Simulation summary

* N on O's site near the interface of SiO2 on the polar faces of 4H-SiC, 0.9 Å into the amorphous SiO2 from interface 1, the Si face, (0001), of 4H-SiC against SiO2, at a site bonded to 2 Si: DFT-HSE06 (remark: one site in one model) net spin moment (charge state 0) 1 μB, length of the N atom's shortest bond, to Si (charge state 0) 1.691 Å, intrinsic atomic orbital (IAO) charge of the N atom (charge state 0) -0.78 e, largest Hirshfeld spin of one atom, on N (charge state 0) 0.72 μB